Crystal & Space group & Theory & Remark & Result \\
\hline
In₂Zr₅C₃ & R3̄m, #166 & r2SCAN meta-GGA & - & elongation of the equilibrium shape 1; flatness of the equilibrium shape 1.01; share of the equilibrium shape on its main form of face 36 %; mean surface energy of the equilibrium shape 1.844 J/m²; formation energy of a 5 nm particle -0.620 eV per atom; sphericity of the equilibrium shape 0.91 \\
BiLuTe₃(0001) slab & R3m, #160 & r2SCAN+rVV10 & may be polar & surface energy 0.23 J/m² \\
BiRhBa & C2/m, #12 & r2SCAN meta-GGA & - & volume 30.3 Å³ per atom \\
Al₂MgGeN₄(102) slab & I4̄2m, #121 & r2SCAN+rVV10 & - & surface energy 2.46 J/m² \\